Calculated properties

chalcopyrite CuInSe2 in I-42d, (110) surface, 6.1 Å film by PBEsol -> electron affinity (EA) 4.55 eV; vs expt.: CuInSe2 (I-42d): electron affinity 4.58 eV
CeRh$_2$P$_2$ in P4/nmm, No. 129, (100) face, film thickness 8.2 Å by PBEsol -> work function φ 4.01 eV